Zr3PtPdNiAl3 (space group P-62c) by DFT (LDA) (remark: doubtful: it includes the strain energy of another functional's geometry) => energy relative to the P-6 order -1.614 meV/atom